Computed values

* RuO$_{2}$ on N-precovered Ru(0001) (5.9 N/nm²), surface cell area 1.02 nm²: rev-vdW-DF2 shortest bond from adsorbate Ru to surface Ru 2.52 angstrom, shortest O–Ru bond length between adsorbate and surface 2.05 angstrom, d$_{max}$(Ru-O) within the adsorbate 1.79 angstrom